tetragonal ScAsSe [P4/nmm] by rev-vdW-DF2 => atomic volume 19 Å3/atom
tetragonal CsCuBr₂ [I4̄m2] by r²SCAN+rVV10 => atomic volume 30 Å3/atom
trigonal PbGe₂Br₃Cl₃ [P3] by rev-vdW-DF2 => atomic volume 29 Å3/atom
NaSb(BO3)2 [R-3c] by DFT (r2SCAN) => atomic volume 11 Å3/atom